Calculated properties

1. cubic lanthanum oxide [Ia-3, cubic], B_O: r2SCAN no. of unpaired electrons for defect charge +5 0.0, no. of unpaired electrons for defect charge +4 1, no. of unpaired electrons for defect charge +3 0.0, no. of unpaired electrons for defect charge +2 1, no. of unpaired electrons for defect charge 0 1, no. of unpaired electrons for defect charge -1 0.0